Computed values

Compound; Space group; System; Theory; Remark; Valence band maximum below the vacuum level [eV]
KHgSb; P6_3/mmc; (11-20) slab, slab thickness = 7.2 Å; revPBE+D3(BJ); -; 3.7
4H-SiC; P6_3mc; (10-10) slab, hydrogen-terminated film, 5.3 Å thick; PBE+D4; -; 5.1
Si2CGe; Cm; (010) slab, slab thickness = 3.4 Å; PBE; -; 4.9
GaAl2PAs2; P3m1; (11-20) slab, slab thickness = 4.0 Å; r2SCAN; -; 5.9
corundum-type Ga2O3; -; (0001) slab, slab thickness = 4.5 Å; HSE06@PBE; -; 7.4
BiSb3Te6; -; neutral V_Te defect (site 5 of 6) in a sheet, supercell size: 20 atoms; LDA; doubtful; 5.0
InGa2PAs2; I-4m2; (100) slab, slab thickness = 4.0 Å; HSE06@PBE; -; 5.4
Janus SnSSe; -; 2D slab, 4 ML; r2SCAN+D3(BJ); doubtful; 5.8